Calculated properties

- Ta2NbAlB8 [P6/mmm, No. 191]: DFT (r2SCAN) E_form -0.5 eV atom⁻¹
- Bi2Sn3Te6 [R-3m, No. 166], V_Te^{0} defect: r2SCAN+rVV10 change in net spin moment caused by a single vacancy 0.00 Bohr magnetons
- ordered Mg0.25Hg0.5Cd0.25Te [I-42m, No. 121], Zn_i defect: the study of a defect (r2SCAN+rVV10, against HSE06's band edges) defect formation energy E_f (EF at midgap, most favorable chemical potentials) 1.06 eV, midgap interstitial formation energy E_form relative to the elemental phase 0.32 eV
- MgZn4S5 [I-4]: r2SCAN+rVV10 (remark: no self-trapped carrier was found) self-trapping energy for holes 0.00 eV
- TlSe-type TlInTe2: DFT (r2SCAN) r2SCAN high-frequency relative permittivity 11.22
- Sc8SnSb5 [I-4]: r2SCAN+rVV10 E_form -1.0 eV atom⁻¹
- CaSc16Al47 [I4/mmm, No. 139]: DFT (r2SCAN) atomic volume 17 Å³/atom
- MnGa2S4 [I-4], gap: HSE06, wavelength: 589, thickness: 500: r2SCAN with independent particles and HSE06's gap optical absorption coefficient α at 589 nm 0.00 per μm, maximum theoretical power conversion efficiency (PCE) of a solar absorber layer 500 nm thick 1.0 %, ion-clamped dielectric constant within the independent-particle approximation (IPA) 5.23, νd 17.9
- Ca2Cu7Al3 [P2/m], face: (0 0 1): DFT (r2SCAN) surface energy of the most stable (001) termination 0.87 J m-2
- Y3MgIn [Cmcm, No. 63]: DFT (r2SCAN) (remark: the magnetic order is undecided) net magnetic moment μ 0.2 Bohr magnetons per atom
- WRh [Pmma]: DFT (r2SCAN) modulus of elasticity in shear 153 GPa, E-modulus 395 GPa
- Ti7Nb8AgC16 [P-1]: DFT (r2SCAN) atomic volume 11 Å³/atom